gas-phase reaction Zn(OtBu)2 + H2S → Zn(OtBu)(SH) + tBuOH by ωB97M(2)//PBE0-D3(BJ) (remark: not checked against measurements) => reaction enthalpy at 298 K -51.2 kJ/mol
InGaZnO4 (IGZO) (space group P2/m, monoclinic), nitrogen-tin pair (N_{O}–Sn_{Ga}), no cation disorder, lowest-energy defect geometry at each charge by r²SCAN (remark: the supercell may bias an open shell's anisotropy; not checked against measurements) => slope of the formation energy with tensile biaxial strain in the (001) plane (charge +1, Fermi level at the valence band top) 0 meV/%, slope of the formation energy with tensile strain under uniaxial stress along [100] (charge +1, Fermi level at the valence band top) -6 meV/%